DFT results

We ran DFT-HSE06 on Sc on Al's site next to Zr on Al's site in wurtzite AlN (P63mc) (charge -1, spin 1, about Cs symmetry, nucleus: Al with 4 N at 1.80 to 1.91 Å, 3.2 Å from the atom with the most spin, mean of 2 alike) and found that its e²qQ/h of ²⁷Al is -4.50 MHz, its ηQ is 0.83, its atomic spin population (Voronoi partitioning) is 0.013 electrons, its s-orbital spin population in the atom's PAW sphere is 0.002 electrons, its spin-up minus spin-down p occupation in the atom's PAW sphere is 0.004 electrons and its d contribution to the site's PAW-sphere spin magnetisation is 0.002 electrons.